HfTiAg<sub>2</sub> (Cmm2, #35) | DFT-LDA | calculated band gap E<sub>g</sub> 0.00 eV